compound; space group; system; method; density of states within about 0.4 eV of the Fermi level [states/eV per atom]
Mg2Pd9Ta; P4/mmm, tetragonal; point defect v_Pd^× (site 4 of 4), 24-atom supercell; DFT-HSE06; 0.397